First-principles data

Crystal  Symmetry  Case  Method  Remark  Result
Rb2Ni3S4  Fmmm, orthorhombic  at 600 kelvin  r2SCAN meta-GGA  -  lattice thermal conductivity 1.5 W/(m K); isotopically pure lattice thermal conductivity 1.5 W/(m K); lattice thermal conductivity in 100 nm grains 1.3 W/(m K); lattice thermal diffusivity 0.81 mm²/s; isochoric heat capacity 1.81 MJ/(m³ K); heat capacity weighted anharmonic linewidth percent of frequency 3.2
BaLaAuTe2S  Cmcm, orthorhombic  holes in the valence band  r²SCAN + spin-orbit coupling  The undoped crystal's own electrons and holes change the coefficient by 10 μV/K or more up to 10¹⁸ per cm³ at 900 K, and the second set's often at heavier doping and lower temperature too. Those values hang on the gap, and on giving electrons and holes the same relaxation time. r2SCAN usually makes a gap too narrow  Seebeck coefficient at 300 K (doping 1e+18 per cm³) 417 μV/K; Seebeck coefficient at 300 K (doping 1e+19 per cm³) 230 μV/K; Seebeck coefficient at 300 K (doping 1e+20 per cm³) 102 μV/K; Seebeck coefficient at 300 K (doping 1e+21 per cm³) 50 μV/K